Zr₅P₂Se₄ (C2/m, monoclinic), scandium atom occupying a zirconium lattice site (site 1 of 3), 1-in-15 replacement by rev-vdW-DF2 (remark: doubtful: it includes the strain energy of another functional's geometry) -> substitutional energy -0.63 eV
Si₂CN₄ (Pc, monoclinic), selenium atom occupying a silicon lattice site, 1-in-8 replacement by DFT-PBEsol (remark: doubtful: it relaxed to a cell whose proportions differ from the given one's by over 8%) -> substitutional energy 6.33 eV